GaAl2B2N5 in Imm2, no. 44, (010) face, t_film = 21.4 Å; r2SCAN+SOC; E_vac − E_CBM 1.81 eV